Calculated properties

When manganese at the boron position (Mn_B) in c-BN (charge 0, spin 2, about D2d symmetry, nucleus: B with 4 N at 1.55 to 1.57 Å, 4.44 Å from the atom with the most spin, mean of 12 alike) is calculated with DFT-HSE06 (remark: the ground state is unsure), the ¹¹B quadrupolar coupling constant CQ is -0.09 MHz and the site spin magnetisation (Voronoi-cell integration) is 0.000 electrons.